Calculated properties

vacuum-separated HfO₂ (1̄11) slab containing 6 cation layers and constructed from the monoclinic structure (space group P21/c), no surface passivation, In incorporated on Hf sites of the second cation layer from the top, 2 per 44 Å² cell along with 1 oxygen vacancy by r²SCAN+rVV10 (remark: not checked against measurements) => solution energy (taking up bixbyite In2O3 and giving off monoclinic HfO2) 1.004 eV per In, change in vacuum-level offset upon doping (face nearer the dopants minus far face) 0.08 eV